Simulation summary

Q: What does PBEsol give for AlCoPtNi in Pmmm (-1% strain applied along the [001] axis)?
A: The maximum first-shell Al–neighbour separation r_max is 2.595 Å and the strain averaged over the two transverse directions is 0.381 %.